{"compound": "orthorhombic NbNi2Si2", "space_group": "Fmmm", "method": "rMS-RPBEl", "computed band gap [eV]": 0.00}
{"compound": "rhombohedral PdPbF6", "space_group": "R-3", "method": "HSE12s+SOC", "remark": "doubtful: it relaxed to a cell whose proportions differ from the given one's by over 8%", "computed band gap [eV]": 3.53}